Computed values

crystal  space group  system  experiment  functional  remark  calculated band-gap energy [eV]
tetragonal sodium mercury gallium telluride NaHg2GaTe4  I-42m  with the lattice vectors of AgHg2GaTe4  -  HSE  -  1.1
In2Al2PSb3  R3m  -3% biaxial strain in the (0001) plane  -  HSE  -  0.0
orthorhombic Ti-Ag compound TiAg  Pmma  (010)-plane biaxial strain: +1.2%  -  HSE  -  0.0
rhombohedral magnesium hafnium oxide MgHfO3  R3c  -  -  SOGGA11-X  -  9.2
rhombohedral copper sulfide Cu3S2  R32  with the lattice vectors of Pd3S2  -  WC  -  0.0
Pd5Pb7  I4mm  -  -  HSE  -  0.0
rhombohedral MgCd3S2Se2  R3m  -  -  AM05  doubtful: the gap is so narrow that the bands may be crossed or inverted  0.0
rhombohedral Cd5SSe3Te  R3m  under an applied pressure of 2 GPa  -  TPSS  -  0.2
GeS2  I-42d  +2.4% biaxial strain in the (110) plane, other dimensions held  unstrained GeS2 (amorphous, glass): optical gap = 3.2 eV (approximate)  HISS  -  4.4
triclinic lead hafnium selenide PbHfSe3  P-1  -  -  HSE  -  1.0
AuAg4  I4/m  at 5 GPa  -  r²SCAN+SOC  -  0.0
tetragonal scandium zirconium mercury nitride ScZr2HgN  P4/mmm  -  -  HSE  -  0.0
monoclinic Ga3B2As4Sb  Cm  -  -  HISS  -  0.9
tetragonal Rh-Ag-Zn compound RhAg2Zn4  I4/mmm  -  -  sX-LDA  -  0.0
rhombohedral CsAcSeTe  R3m  -2.4% strain applied along the [0001] axis  -  PBEsol+SOC  -  1.7
tetragonal Mn-Sn compound Mn2Sn  I4/mmm  -  -  HSE  doubtful: it relaxed to a cell whose proportions differ from the given one's by over 8%  0.0
SiGe3O8  P-4  +2.4% biaxial strain in the (001) plane  -  HSE  -  6.1
hexagonal Ag-Cu-Ga compound AgCu2Ga  P-6m2  -  -  DFT-LDA  -  0.0
A15 Cr3Si  -  -  band gap = 0 eV (A15, metallic, no gap)  BLYP  -  0.0
monoclinic barium vanadium oxide BaV2O6  C2/m  -  -  DD-PBE0+SOC  -  5.7
monoclinic MgSiPSb  Cc  -  -  DD-r²SCANH  -  1.6
rhombohedral TeSe7O18  R3  -  -  rVV10  doubtful: two programs disagree under rVV10  1.3
triclinic In5GaAs3PSb2  P1  -  -  WC  -  0.0
In2S3  Imm2  -  In2S3 (β, I41/amd): band gap = 2.1 eV (indirect)  HSE  -  1.9
GeSi5  I-4m2  -1% uniaxial strain along [110]  -  GFN1-xTB (tight binding)  -  0.4
tetragonal Al4PAsSb2  I-42m  -  -  HSE  -  1.3
T2-MgAl2C2  P-3m1  -  -  HSE  -  2.5
cubic sodium silver zirconium sulfide NaAg3ZrS4  P-43m  -  -  HSE  -  2.5
orthorhombic Ir-Rh compound IrRh2  Immm  -  -  HSE  -  0.0
tetragonal lead fluoride PbF4  I4/mmm  (001)-plane biaxial strain: +1%  -  optB86b-vdW  -  1.9
trigonal BaAl2Ge2O8  P-3  -  -  SCAN  -  4.6
Cd4HgO5  I4/m  -  -  OFR2  -  0.0